- the reaction RuF5* + B* → RuF4* + BF* on Ru(0001): RPBE//rev-vdW-DF2 (remark: this method puts whole depositions too far uphill) reaction energy for separately adsorbed reactants and products -1.75 eV
- aqueous complexation of [Cu(H2O)6]²⁺ by C5H5N yielding [Cu(C5H5N)(H2O)4]²⁺ + 2 H2O, ligand, in any protonation state: pyridine: PBE0-D3(BJ)/SMD//B3LYP-D4 with no outer waters (remark: the same calculation in ωB97M-V/SMD missed its lab check; the method's mean absolute error on like measurements is 8.8 log units) log stability constant (log₁₀ K) at 25 °C 5.7
- oxygen vacancy in low-density amorphous InGaZnO4 (4.75 g/cm³), mean of the samples: HISS + transition-state theory with r²SCAN prefactors (remark: a learned potential made the glass; not checked against measurements) log₁₀(D / cm² s⁻¹) in charge state +2 at 100 °C -25.0, log₁₀(D / cm² s⁻¹) in charge state +2 at 200 °C -20.0, log₁₀(D / cm² s⁻¹) in charge state +2 at 300 °C -16.8, log₁₀(D / cm² s⁻¹) in charge state +2 at 400 °C -14.5
- the aqueous cleavage of the Hf-N bond of Hf(OH)3-NHHf(OH)3 (a cluster model of the oxidised surface of a nitride of Hf) by HF with H3O⁺, 3 further explicit waters, etchant at 1 mol/L, its parts already together, a path on which the metal first binds the new group: ωB97M-V/SMD//B3LYP-D4 (remark: this method missed its lab check; includes the metal's uptake of water; the metal may hold too few waters; forms with a further bridge, which can be much lower, were left out) Gibbs energy change ΔG for forming the prereaction complex from the separated reactants at 25 °C -194.1 kJ mol⁻¹, G_rel of the 1st TS (forming Hf–F bond, 25 °C, zero at separated reactants) -164.5 kJ mol⁻¹, free energy at 25 °C of the intermediate with the bond unbroken and a new non-aqua ligand on the metal centre, relative to the isolated reactants -247.4 kJ mol⁻¹, ΔG of the product complex vs. separated reactants (25 °C) -309.3 kJ mol⁻¹
- low quartz (SiO2), Ir substituting for Si: r²SCAN with HSE06 band edges (remark: such peaks were too low in GaN) peak emission energy E_em for hole capture at charge -1 (if radiative) 3.55 eV
- AlH3I(ads) on Mo(110): r²SCAN+rVV10//rev-vdW-DF2 (remark: the same calculation in rev-vdW-DF2 missed its lab check; some starts fell apart, so it may be short-lived) formation energy relative to Al(s), HI(g) and H2(g) -4.07 eV
- clean W(110) vs. a-Si3N4, σ(NH2) = 4.3 nm⁻², σ(NH) = 4.3 nm⁻², initial uptake of Mo(CO)6 after the inhibitor trimethylamine (100 Pa; a full layer wherever it stays), 10 Pa precursor partial pressure: transition-state theory on optB88-vdW//r²SCAN+rVV10 (no better than guessing on published processes) (remark: r2SCAN+rVV10 missed its lab check on sticking probabilities; first steps on ideal surfaces, not a film's selectivity; one patch of a glass that a learned potential made; the slab has a lower form; this approach missed its lab check on selectivity; uptake on W(110) is rough) log10 of the uptake rate ratio of W(110) to Si3N4 at 150 °C -0.7, log10 of the uptake rate ratio of W(110) to Si3N4 at 250 °C -1.0, log10 of the uptake rate ratio of W(110) to Si3N4 at 350 °C -1.1
- AlH3(N(CH3)3)* → AlH3* + N(CH3)3* on the Al-terminated Al3Ti(110) surface: r²SCAN+rVV10//rev-vdW-DF2 (remark: this method puts whole depositions too far uphill) reaction energy for separately adsorbed reactants and products -0.08 eV
- stepped 4H-SiC(0001) surface with bilayer steps, H-terminated except at the reaction site, reaction PH3(g) → PH2* + H* (dissociative adsorption; PH2 goes to the Si atom and H to the C atom) at an atom of a step's edge and a top atom bonded to it (bare C and bare Si), surface supercell of 2.62 nm²: RPBE//r²SCAN+rVV10 (remark: r2SCAN+rVV10 missed its lab check on barriers) activation energy from the adsorbed state 0.65 eV, transition-state energy relative to the separated reactants 0.17 eV, reverse activation energy 2.66 eV
- gas-phase reaction SiCl3(iPr-amd) → SiCl3 + iPr-amd, iPr-amd: N,N'-diisopropylacetamidinato: a collision-limit estimate on CCSD(T)//PBE0-D3(BJ) (remark: not checked against measurements) upper-limit estimate of log10(k_∞ / s⁻¹) at T = 200 °C -25.0, upper-limit estimate of log10(k_∞ / s⁻¹) at T = 300 °C -17.0, upper-limit estimate of log10(k_∞ / s⁻¹) at T = 400 °C -11.3
- SiH2(NHtBu)2 adsorbed on Si0.5Ge0.5(100)-(2×1), with one H on each dimer atom, molecular adsorption, coverage 0.41 nm⁻²: r²SCAN+rVV10 (remark: one random arrangement of the alloy) adsorption-induced deformation energy of the surface 0.01 eV, adsorbate contribution to the deformation energy 0.01 eV, adsorbate-slab interaction energy, excluding deformation energies -0.54 eV, nonlocal dispersion contribution to the adsorption energy -0.43 eV
- wurtzite AlN, Sb substituting for Al, -2 charge state, 1 × 10²⁰ defects per cm³, excluding scattering by free carriers, isotropic average: r²SCAN + T-matrix and Boltzmann transport (remark: this method missed its lab check on dopants that give free carriers) lattice thermal conductivity at room temperature with defect scattering from the mass difference only 140 W/(m·K)